Al₅InNP₃As₂ [Pm, no. 6]; GFN1-xTB (tight binding); elastic Debye temperature θD 333.6 K
TiAl3-type Pd₃In; SOGGA; elastic Debye temperature θD 296.1 K